Calculated properties

Q: What does DFT-HSE06 give for ScNaPBr7 [P-1, no. 2]?
A: The calculated direct gap Eg^dir is 3.99 eV.